DFT results

HSE06 predicts that BaTiNiAs₂(100) (space group I-4m2, no. 119) (8.0 Å film) has a magnetic moment of 0.1 μB per atom.

HSE06 gives Co₈Au(001) (space group I4/mmm, no. 139) (5.3 Å film) a calculated E_gap of 0.0 eV.

HSE06 gives Zr substituting for Ru in SrRuO3 (space group I4/mcm) (1 in 8) a net spin magnetic moment per cell of 14 μB and a maximum atom-resolved spin moment of 1.578 μB.

LDA predicts that Ti₂CuH₂(100) (space group I4/mmm, no. 139) (9.3 Å film) has a work function of 4.2 eV.